formula  case  method  remark  quadrupole coupling C_Q of ⁶⁷Zn [MHz]
underdense amorphous InGaZnO4 of density 5.24 g/cm³  Zn atom (bonded to 4 O at 1.93 to 2.01 Å), defect-free, quenched sample 5  r2SCAN with semicore states  such values missed their lab check; a learned potential made the glass; the sign means little, as η is near 1  11.1